DFT-r2SCAN run on CuScHfTiO₆ (R3, No. 146) finished: enthalpy of formation = -3.07 eV per atom
DFT-PBEsol run on L12 MgAg3 (Pm-3m) finished: enthalpy of formation = -0.17 eV per atom
DFT-PBE run on BaLaAuSi₃ (Amm2, No. 38) (remark: doubtful: it includes the strain energy of another functional's geometry) finished: enthalpy of formation = -0.61 eV per atom
DFT-r2SCAN run on TaNbCN (P4/mmm) finished: enthalpy of formation = -0.89 eV per atom
PET-OMAD-S (machine-learned potential) run on In3GaP4 (I422) finished: enthalpy of formation = 0.24 eV per atom
DFT-PBEsol run on YNiAl (P6̄2m, No. 189) finished: enthalpy of formation = -0.61 eV per atom
PBE+U run on CsMnPO₄ (Pnma, No. 62) finished: enthalpy of formation = -2.60 eV per atom
DFT (LDA) run on Mg2ZrO4 (Fd-3m) finished: enthalpy of formation = -3.31 eV per atom